Simulation summary

Mo thermal ALD process Mo(CO)6/O2/H2 on Mo(321) (doses: 10 Pa for 2 s then 100 Pa for 10 s then 100 Pa for 10 s, with 5 s purges) was studied in a mean-field microkinetic model on RPBE//rev-vdW-DF2 (worse than guessing on published processes) (remark: this model missed its lab check; every site acts as a step edge in the model; the model has no sink for the precursor's carbon, so any that stays limits growth; saturation is unsure, as dense layers rebuild the surface; unlimited, CVD-like growth from an endless supply of gas, with solid Mo2C favoured; the outcome rests on a by-product's vapour pressure, which is very unsure), where its net growth per cycle (GPC) of Mo at 300 °C equals 11000 atoms/nm².